According to TPSS, Ta$_{2}$WMo (space group F$\bar{4}$3m) has a volume of 16.6 Å³/atom. At the PBEsol+D3(BJ) level, Au$_{2}$Zn (space group C2/m) shows a density of states within about 0.4 eV of the Fermi level of 0.270 states/eV per atom. According to r2SCANh, Mg4ZnS4Te (space group Imm2) has a volume of 23.9 Å³/atom. At the PET-OMat-S (machine-learned potential) level, TiPtSi (space group P$\bar{6}$2m) (remark: without LO-TO splitting) shows a highest zone-center phonon of 398 cm-1. According to OFR2, CaAgAs (space group I4/mmm) has a formation energy of -0.68 eV/atom. At the HSE12s level, TaPt$_{2}$S$_{3}$Se$_{3}$ (space group P3m1) (ε_[1$\bar{1}$00] = -0.8%, uniaxial) shows a density of states within about 0.2 eV of the Fermi level of 0.200 states/eV per atom. According to DFT-HSE06, La$_{2}$NiAs$_{2}$ (space group I4/mmm) has a formation energy of -1.19 eV/atom. According to LMBJ, AsVO$_{4}$ (space group I4$_{1}$/amd) has a calculated smallest direct gap of 1.821 eV. According to PET-OMAD-S (machine-learned potential), SrAlSiN$_{3}$ (space group P2$_{1}$) has a volume of 12.2 Å³/atom. At the DFT-r2SCAN level, YGaH$_{6}$ (space group R$\bar{3}$m) ((0001) plane strained biaxially by +1%) shows a volume of 8.7 Å³/atom. According to DFT-PBEsol, TiTaPd2Si2 (space group Amm2) (on the lattice of TiTaNi2Si2) has a lowest optical phonon at the zone centre (negative if imaginary) of 118.7 cm⁻¹. At the DFT-HSE06 level, AuIrS$_{2}$ (space group R$\bar{3}$m) shows a formation energy of -0.49 eV/atom. According to PBEsol0+SOC, CdB2O4 (space group Cccm) (-0.8% uniaxial strain along [100]) has a calculated smallest direct gap of 5.544 eV. At the SCAN+rVV10 level, Zr$_{2}$RuHg (space group P4/mmm) shows a volume of 19.1 Å³/atom. According to rVV10, Hf$_{3}$Se$_{3}$S$_{2}$Te (space group P1) has a formation energy of -1.32 eV/atom. According to DFT-HSE06, CuAl2-type In$_{2}$Cu (space group I4/mcm) (under +3% shear between [001] and [100]) has a density of states within about 0.2 eV of the Fermi level of 0.273 states/eV per atom, an energy relative to the unstrained cell of 2.010 meV/atom and a shear stress of 0.744 GPa. According to DFT-PBEsol, rock-salt thorium mononitride has a density of states within about 0.2 eV of the Fermi level of 0.471 states/eV per atom, a mean Fermi velocity of 7.321 10⁵ m/s, a shear modulus (Hill average) of 90.88 GPa, a Young's modulus (Hill average) of 235.7 GPa, an elastic constant C11 of 365.4 GPa and an elastic constant C12 of 107.1 GPa. At the SCAN0 level, CdGa$_{4}$As$_{4}$S (space group R3m) (constrained to the ZnGa$_{4}$As$_{4}$S lattice) shows a calculated smallest direct gap of 2.435 eV. According to DFT-r2SCAN, AgAlSiTe$_{3}$Se (space group P1) has a volume of 29.6 Å³/atom. According to DFT-r2SCAN, ZrIrP (space group F$\bar{4}$3m) has a formation energy of -1.08 eV/atom. According to DFT-PBEsol, KSeO$_{2}$Br (space group P2$_{1}$/m) has a density of 3.183 g/cm³, a mean distance to the nearest neighbour of 2.112 Å, a lattice constant a of 5.248 Å, a lattice constant b of 5.711 Å, a lattice constant c of 8.007 Å and a β of the conventional cell of 90.31 °. According to MS1, Mg$_{4}$SnS$_{5}$ (space group Immm) has a formation energy of -1.24 eV/atom. At the HISS level, LiLa2AuO2Te2 (space group P-4m2) shows an elastic constant C13 of 44.69 GPa, an elastic constant C33 of 81.61 GPa, an elastic constant C44 of 27.68 GPa, a Poisson's ratio (Hill average) of 0.289, a longitudinal speed of sound in a polycrystal of 3.872 km/s and a transverse speed of sound in a polycrystal of 2.109 km/s. According to DFT-PBEsol, GeSi10C (space group P3m1) has an elastic constant C44 of 55.73 GPa, a Poisson's ratio (Hill average) of 0.251, a Vickers hardness (empirical estimate) of 8.675 GPa, a longitudinal speed of sound in a polycrystal of 7.974 km/s, a transverse speed of sound in a polycrystal of 4.598 km/s and an elastic Debye temperature of 573.5 K.